Simulation summary

hydroxylated β-Ga2O3(010), with 5.8 terminal OH and 5.8 bridging OH per nm², reaction O-H* + O-Ga(OH)2* → (O)2Ga(OH)* + H2O (condensation; following O-H* + GaMe3 → O-GaMe2* + CH4 and then O-GaMe2* + H2O → O-GaMe(OH)* + CH4 and then O-GaMe(OH)* + H2O → O-Ga(OH)2* + CH4; the grafted Ga is bonded to one O and one OH of the surface), 1.37 nm² cell by r2SCAN+rVV10 (remark: not checked against measurements; a higher saddle may lie on the way; may be largely strain) => activation energy 0.45 eV, reverse reaction barrier relative to the adsorbed product state 0.04 eV
Ge(111) capped by a monolayer of H, one on each topmost Ge, etch step (*Ge)SiHCl2 + H(g) → *Ge• + SiH2Cl2(g) (H• breaking the last Si-Ge back bond, from the Si side), cell area 1.25 nm² by RPBE//r2SCAN+rVV10 (remark: r2SCAN+rVV10 missed its lab check on barriers; any barrier to the etchant's arrival is left out; its electronic state is in doubt; semilocal DFT tends to lower or remove radicals' barriers; the saddle covers only a later part of the step) => activation energy from the initial state 0.09 eV, relative energy of the transition state, with the separated reactants as zero -0.89 eV, overall activation barrier including product desorption (maximum energy increase from any state to a subsequent one) 0.09 eV
MgZnO2 (Pmc2₁) with 6.25% Hf substitution for Mg (1.3×10²¹ cm⁻³), ordered-alloy model without spin-orbit coupling, periodic arrangement of neutral dopant atoms, undoped bulk r2SCAN cell dimensions by r2SCAN (remark: the same calculation in HSE06 missed its lab check) => theoretical E_g(charged) − E_g(neutral) for the undoped host with as many extra electrons in jellium -0.061 eV, optical gap widening in a charged cell of the undoped host with as many extra electrons and a uniform positive background 1.540 eV, m*_e,opt of the undoped host at matched carrier density with jellium compensation 0.599 m_e, intraband plasma frequency of the pure host at equal electron doping with a homogeneous neutralizing background 2.47 eV
the first transition state in the aqueous cleavage of the Si-N bond of Si(OH)3-NHSi(NH2)3 (a cluster model of silicon nitride) by OH⁻, 3 further explicit waters, etchant at 1 mol/L, associative path; at this point: Si-O forms by B3LYP-D4/C-PCM => length of the Si–N bond to the leaving group 1.724 angstrom, imaginary frequency magnitude 199 cm-1, length of the forming Si–O bond 2.318 angstrom, entering group–reaction centre–leaving group angle 80 deg
chlorinated monoclinic HfO2(-111), with 9.2 Cl per nm², ligand transfer Cl* + CF3COOH → CF3COO* + HCl, which hands CF3COO to a top Hf atom (originally bonded to 4 O and 3 Cl), 1.31 nm² cell by ωB97M-V//r2SCAN+rVV10 (remark: r2SCAN+rVV10 missed its lab check on barriers; a lower path may exist; includes the strain of a crowded layer) => E_a from the adsorbed state 1.63 eV, relative energy of the transition state, with the separated reactants as zero 1.08 eV, overall activation barrier including product desorption (maximum energy increase from any state to a subsequent one) 1.63 eV
amorphous InGaZnO4 with 6.9 OH/nm², band of the Al-O stretch of OH bonded to Al and In (mixed with the Al-O stretch of OH bonded to Al and Zn; one mode per cell) at the reacting site after the step O-AlCl2* + H2O → O-AlCl(OH)* + HCl (earlier: AlCl3 monomer binds at O-H and loses Cl as HCl), simulation cell of 1.2 nm² by rev-vdW-DF2 (remark: one small patch, and a learned potential made the glass; the product may have lower forms) => ⟨d⟩ of the stretching bonds 1.815 angstrom
non-crystalline In–Ga–Zn oxide with [In]:[Ga]:[Zn] = 3:2:1, O atom (bonded to 1 Ga and 2 Zn; 3.36 Å from the defect) at an O vacancy (charge 0; the missing O was bonded to 1 In and 2 Ga; nearest metals In at 1.7 Å, Ga at 1.8 Å, Ga at 2.6 Å, Ga at 3.1 Å and In at 3.8 Å) by r2SCAN (remark: such values missed their lab check; a learned potential made the glass) => nuclear quadrupole coupling constant C_Q of ¹⁷O -4.68 MHz, quadrupolar asymmetry 0.61
polar orthorhombic ZrO2 (space group Pca2_1) with 3.12% of the cations replaced by Sr and 6.25% by Ta, 0 GPa, one Zr29Ta2SrO64 quasirandom supercell, spatially uniform +P to −P switching, cross-plane oxygen motion through Pbcm by HSE06 on r2SCAN+rVV10 geometries => theoretical band-gap energy (at the transition state) 5.17 eV
bare TiN(100), ordered monolayer of the sulfonic acid C18H38O3S (R-SO3H → RSO3* + ½ H2, R = octadecyl), 3.2 molecules per nm², 2 per cell by BEEF-vdW on rev-vdW-DF2 geometries (remark: not checked against measurements) => reaction energy per molecule relative to the uncoated surface and gas-phase molecules (negative = favorable) -3.53 eV, Φ_bare 3.15 eV
pristine (0001) facet of Ti, ordered monolayer of the amine C8H19N (R-NH2 → RNH2*, R = octyl) by r2SCAN+rVV10 on rev-vdW-DF2 geometries (remark: this kind of calculation missed its lab check; r2SCAN+rVV10's magnetism here may be an artefact; at one density or more, without spin, though the layer may be magnetic) => packing density with the lowest energy per molecule among 3.85, 4.49 and 5.39 3.85 molecules/nm²
single Bi adatom at a close-packed step on the Rh(100) surface by r2SCAN+rVV10 (remark: this method missed its lab check on barriers; the program warned about an electronic state; the slab's magnetism may be an artefact) => upper-terrace diffusion barrier (hopping) 0.897 eV, energy barrier for hops parallel to the step, at its lower edge 0.522 eV, step-descent barrier by hopping, from the upper step edge 1.322 eV, ES barrier for descent by hopping, E_saddle(step) − E_saddle(terrace) 0.507 eV, E_a for step descent by exchange (initial state at the upper step edge) 1.514 eV, ES barrier for descent by exchange, E_saddle(step) − E_saddle(terrace) 0.699 eV
α-AlF3(01-12) with one added AlF3 unit, added Al atom (originally bonded to 5 F) carrying 1 CH3COO (the surface has 1 F fewer), 1.92 nm² cell by r2SCAN+rVV10 (remark: a state may be metastable) => Bader charge of the Al atom 2.63 e, total ligand charge by Bader partitioning -0.83 e, outward shift of the Al atom 0.50 angstrom, shortest Al-surface bond distance, d_min 1.73 angstrom, number of bonds anchoring the aluminum atom to the surface that remain 2
anatase TiO2 (I41/amd), Mn on Ti's site, charge +1, spin 2, about Cs symmetry, nucleus: O with 1 Mn at 1.94 Å and 2 Ti at 2.10 to 2.32 Å, 1.94 Å from the atom with the most spin by PBEsol on HSE06 geometries (remark: a lower, rearranged state exists; a state with opposed spins is lower; the ground state is unsure; not a gapped ground state in this method) => ¹⁷O A_iso -7.09 MHz, anisotropic ¹⁷O hyperfine coupling constant b (A∥ = a + 2b) -23.6 MHz, ¹⁷O nuclear quadrupole coupling e²Qq/h -8.18 MHz, Voronoi spin population of the atom 0.669 electrons
zinc-blende gallium arsenide (F-43m), iron interstitial, charge +2, spin 2, about C3v symmetry, nucleus: As with 4 Ga at 2.51 to 2.52 Å and 1 Fe at 2.61 Å, 2.61 Å from the atom with the most spin by HSE06 (remark: rough, as it's sensitive to the k-mesh) => eQV_zz/h at the ⁷⁵As nucleus -6.76 MHz, η_EFG 0.00
bixbyite yttrium oxide, silicon–vacancy complex (Si_Y–V_O), charge +2, C1 symmetry, local vibrational mode: the 3rd highest of 4, mainly a stretch of O-Si by r2SCAN (remark: its lab check passed, but had no case like this) => ²⁸Si→³⁰Si isotope shift of the harmonic frequency for the defect's Si atom -8.5 cm-1, harmonic wavenumber shift Δν for ¹⁸O-for-¹⁶O substitution at one oxygen atom 1.69 Å from the defect's silicon -20.2 cm-1
rutile germanium dioxide (P4_2/mnm), silicon–vacancy complex (Si_Ge–V_Ge), charge -2, spin 1, about C1 symmetry, nucleus: O with 2 Ge at 1.77 to 1.78 Å, 2.91 Å from the atom with the most spin by HSE06 (remark: the sign means little, as η is near 1) => ¹⁷O nuclear quadrupole coupling e²Qq/h -6.86 MHz, η_EFG 0.95
dinickel silicide (Pnma), antimony dopant on a silicon site by r2SCAN => Bader charge on Sb 0.34 e, local magnetic moment on Sb 0 μB, trace of the relaxation volume tensor 10.3 Å3, d_min(Sb-Ni) 2.43 angstrom, d_min(Sb-Si) 3.15 angstrom
monoclinic ZrO2 (P21/c), Ga on Zr's site next to Nb on Zr's site, in its lowest form at each charge by DD-r2SCAN (remark: not checked against measurements) => lowest eigenvalue of the elastic dipole tensor in charge state 0 (positive for lattice expansion) -16.7 eV, intermediate eigenvalue of the elastic dipole tensor in charge state 0 (positive for lattice expansion) -9.9 eV, maximum eigenvalue of the elastic dipole tensor P_ij for q = 0 (positive = expansive) -3.4 eV
Ga-Zn-O in the amorphous phase (Ga:Zn at. ratio 5:1), O atom (bonded to 2 Ga and 1 Zn; 3.12 Å from the defect) at interstitial H (charge -1; as H on metal; nearest metals Ga at 1.5 Å, Zn at 2.2 Å, Ga at 2.7 Å, Ga at 3.0 Å and Ga at 3.3 Å) by LAK on r2SCAN geometries (remark: such values missed their lab check; a learned potential made the glass; usually not the lowest form at this charge; includes a lasting rearrangement of the glass) => nuclear quadrupole coupling constant C_Q of ¹⁷O 4.38 MHz
Si-Si oxidation in the SiH2(SiH3)-SiH3 silicon cluster model by H2O2(aq), 1 further explicit water, etchant at 1 mol/L, an alternative to the lowest path found, one-step oxidation by PBE0-D3(BJ)/SMD//B3LYP-D4 (remark: this method missed its lab check) => overall free-energy barrier ΔG‡ (25 °C, largest climb from the reactants or any earlier minimum) 136.5 kJ/mol
interfacial O-vacancy–NH complex at the amorphous SiO2/β-Ga2O3(-201) interface, at a depth of 1.0 Å inside the β-Ga2O3, measured from interface 1 by HSE06 (remark: one site in one model; the passivant doesn't stay bonded at the defect; includes a wider rearrangement of the stack; an unsure charge correction; not checked against measurements) => binding energy (positive if bound) relative to a free NH radical (Fermi level at the VBM of β-Ga2O3) 9.62 eV
SiCO glass without hydrogen (carbon content 9 at.%, represented by Si42C10O64), reaction Si-O + HBr → Si-Br + H-O of one molecule with one Si-O bond, site selected for a low-energy activated complex, Si–O distance 1.65 Å, first shell of 3 O and 1 C for the attacked Si and 2 Si for the leaving O, Si–O–Si = 92° by PBE0-D3(BJ) on r2SCAN+rVV10 geometries (remark: not checked against measurements; the glass is a bond-switching model) => insertion energy of the intact molecule from the gas phase to a site beside the bond in the empty glass -0.56 eV
In-Ga-O in the amorphous phase (In:Ga at. ratio 1:2), O atom (bonded to 1 In and 2 Ga; 2.64 Å from the defect) at interstitial H (charge -1; as H on metal; nearest metals Ga at 1.7 Å, Ga at 1.9 Å, In at 3.3 Å, Ga at 3.4 Å and Ga at 3.4 Å) by r2SCAN (remark: not checked against measurements; a learned potential made the glass; usually not the lowest form at this charge; without the cell's charged background, about 0.2 eV higher per unit of positive charge; with the core hole its sign may differ) => O 1s binding energy shift without final-state effects, relative to the O average in the defect-free film -0.40 eV, O 1s BE shift (initial state only, same atom, defective minus pristine) -0.20 eV
α-cristobalite SiO2(101) with 4.9 single silanols per nm², band of the C-H stretch of CH bonded to two C and Hf (10 modes per cell) at the reacting site after the step O-H* + HfCp2Me2 → O-Hf(C5H5)2Me* + CH4, 1.6 nm² cell by rev-vdW-DF2 (remark: not checked against measurements; the product may have lower forms) => IR intensity per cell from the dynamic dipole normal to the surface 3.3 km/mol